Simulation summary

a near-interface Se vacancy with one extra H atom in the a-Al2O3/1L WSe2 stack (1.6 Å from interface 1 in monolayer WSe2) was studied in r²SCAN+rVV10 (remark: one site in one model; shallow levels aren't counted; the passivant doesn't stay bonded at the defect; includes a wider rearrangement of the stack; the defect moves or rebonds away from this site; its depth differs with its charge), where its stable charge state with the Fermi level at the VBM of monolayer WSe2 equals 1 e and its energetically favored charge state for a Fermi energy at the bottom of the conduction band of single-layer WSe2 equals -1 e.